Compound, Space group, System, Functional, Remark, Result
HfTiSe2Te2, -, 2D sheet, DFT-PBEsol, -, electron work function 5.06 eV
BaSeO4, F-43m, at 2.5 GPa, WC, -, calculated Eg 3.39 eV
Pb3Zr2TiO9, Amm2, -1.5% biaxial strain in the (001) plane, LAK, -, calculated Eg 3.24 eV
ScAlBN3, Cmcm, on the lattice of GaAlBN3, rev-vdW-DF2, doubtful, directionally averaged hole effective mass (harmonic mean) 0.980 mₑ
EuCdZnP2, P3m1, -3% biaxial strain in the (11-20) plane, PW91, doubtful, N(E) within ~0.2 eV of EF 0.285 states/eV per atom; electron spin polarization in an energy window around EF 81.57 %
Mn2HgSn, Pmmm, +1.5% biaxial strain in the (100) plane, DFT (LDA), -, N(E) within ~0.4 eV of EF 0.681 states/eV per atom; highest spin moment of any atom 3.837 μ_B
PdNi4, R-3m, no spin, LAK, -, N(E) within ~0.2 eV of EF 2.424 states/eV per atom
CuNi3, Pm-3m, at 2 GPa, LDA (VWN), -, Fermi-surface average of vF 2.446 10⁵ m/s; highest spin moment of any atom 0.437 μ_B